r²SCAN predicts that ZrNb7 in No. 123 has a volume of 18.6 Å³/atom.